Computed values

| Formula | Symmetry | System | Functional | Remark | Result | lab value |
|---|---|---|---|---|---|---|
| Mo | Im-3m | - | DFT-PBE | - | electronic density of states near the Fermi level (within about 0.2 eV) 0.626 states/eV per atom; average vF 7.845 10⁵ m/s; Hill shear modulus 118.9 GPa; Young's modulus E in the Hill approximation 310.0 GPa; elastic tensor component C11 465.6 GPa; elastic tensor component C12 161.3 GPa | shear modulus = 120 GPa (polycrystal, arc-cast), Young's modulus = 324 GPa (wire), C11 = 450 GPa (bcc), C12 = 176 GPa (single crystal, 293 K, ultrasonic) |
| Co1 Fe2 Pt1 | P6̄m2 | - | DFT (r2SCAN) | - | electronic density of states near the Fermi level (within about 0.2 eV) 1.072 states/eV per atom; average vF 2.807 10⁵ m/s; spin polarization P close to the Fermi level -71.29 %; highest spin magnetic moment among all atomic sites 2.942 μ_B | - |
| Ni6SbTe2 | I4mm | +1.12% shear strain between [001] and [100] | DFT-PBE | - | electronic density of states near the Fermi level (within about 0.2 eV) 0.711 states/eV per atom | - |
| S1 Se1 Zn2 | R3̄m | - | DFT-PBE | - | electronic density of states near the Fermi level (within about 0.2 eV) 0.218 states/eV per atom; average vF 3.814 10⁵ m/s | - |
| Hf1 N2 Ti1 | C2/m | - | WC | - | electronic density of states near the Fermi level (within about 0.2 eV) 0.330 states/eV per atom | - |
| Ge4 Ni3 Pt1 | P4/mmm | P = 10 GPa | DFT-PBEsol | - | electronic density of states near the Fermi level (within about 0.2 eV) 0.473 states/eV per atom | - |
| Ge1 In2 Sn1 Te5 | R3m | at the lattice parameters of SnGeBi₂Te₅ | rSCAN | - | electronic density of states near the Fermi level (within about 0.2 eV) 0.315 states/eV per atom | - |
| Ba2 Bi1 In1 | Amm2 | strained +1.2% in shear between [100] and [001] | DFT-PBE | - | electronic density of states near the Fermi level (within about 0.2 eV) 0.641 states/eV per atom; average vF 3.075 10⁵ m/s; strain energy Es 0.193 meV per atom; σ_shear 0.122 GPa | - |
| Eu1 Ge2 Zn2 | P4/nmm | - | DFT-PBE | doubtful | electronic density of states near the Fermi level (within about 0.2 eV) 0.481 states/eV per atom; spin polarization P close to the Fermi level 53.08 % | - |
| As2 Br2 Mn1 V1 | Pm | strained +1.5% in shear between [010] and [001] | DFT-PBEsol | doubtful | electronic density of states near the Fermi level (within about 0.2 eV) 0.421 states/eV per atom; spin polarization P close to the Fermi level 7.59 % | - |
| C2 Ge5 Pb1 | P3m1 | - | rev-vdW-DF2 | - | electronic density of states near the Fermi level (within about 0.2 eV) 0.221 states/eV per atom | - |
| L12 PdCu3 | Pm-3m | -3% biaxial strain in the (001) plane | DFT-PBE | - | electronic density of states near the Fermi level (within about 0.2 eV) 0.341 states/eV per atom; average vF 7.347 10⁵ m/s | - |
| Be1 Se2 Sn1 | R3̄m | - | MS2 | - | electronic density of states near the Fermi level (within about 0.2 eV) 0.178 states/eV per atom; average vF 5.452 10⁵ m/s | - |
| B2 NiMn | - | - | DFT-PBE | - | electronic density of states near the Fermi level (within about 0.2 eV) 0.754 states/eV per atom; spin polarization P close to the Fermi level -60.35 %; highest spin magnetic moment among all atomic sites 3.516 μ_B | - |
| Co1 Mo2 | Fm3̄m | - | DFT-PBEsol | - | electronic density of states near the Fermi level (within about 0.2 eV) 1.303 states/eV per atom; average vF 3.353 10⁵ m/s | - |
| Ta1 W1 | Cmmm | - | DFT (LDA) | - | electronic density of states near the Fermi level (within about 0.2 eV) 0.688 states/eV per atom; average vF 6.815 10⁵ m/s | - |
| Au1 Pd1 | R3̄m | under biaxial strain of +1.5% in the (101̄0) plane | DFT-PBE | - | electronic density of states near the Fermi level (within about 0.2 eV) 0.655 states/eV per atom; average vF 5.087 10⁵ m/s; strain energy Es 4.434 meV per atom; average in-plane stress (tensile positive) 2.819 GPa | - |
| Bi1 Cr1 Mo1 Sb3 | Pm | - | DFT-PBE | - | electronic density of states near the Fermi level (within about 0.2 eV) 0.768 states/eV per atom; spin polarization P close to the Fermi level -26.24 %; highest spin magnetic moment among all atomic sites 2.565 μ_B | - |
| La1 Ni2 Si3 | P6/mmm | (0001) plane strained biaxially by +2.4%, remaining dimensions unchanged | DFT-PBE | - | electronic density of states near the Fermi level (within about 0.2 eV) 0.482 states/eV per atom | - |
| Cr₃Si (trichromium silicide) | Fm3̄m | - | revPBE | doubtful | electronic density of states near the Fermi level (within about 0.2 eV) 0.643 states/eV per atom; average vF 2.744 10⁵ m/s; spin polarization P close to the Fermi level -34.43 %; highest spin magnetic moment among all atomic sites 1.304 μ_B | - |
| YF (yttrium monofluoride) | - | 2D sheet | PBEsol+SOC | - | electronic density of states near the Fermi level (within about 0.2 eV) 1.717 states/eV per atom | - |
| C3 Ge1 Si4 | Pm | under biaxial strain of +2% in the (001) plane | DFT-PBEsol | - | electronic density of states near the Fermi level (within about 0.2 eV) 0.125 states/eV per atom; strain energy Es 9.342 meV per atom; average in-plane stress (tensile positive) 6.110 GPa | - |
| LiGaTe₂ (lithium gallium telluride) | R3m | - | AM05 | doubtful | electronic density of states near the Fermi level (within about 0.2 eV) 0.055 states/eV per atom | - |
| Ag5 Au1 In2 | C222 | -0.8% uniaxial strain parallel to [010] | LAK | doubtful: the k-mesh, or the interpolation on it, may be too coarse | electronic density of states near the Fermi level (within about 0.2 eV) 0.289 states/eV per atom | - |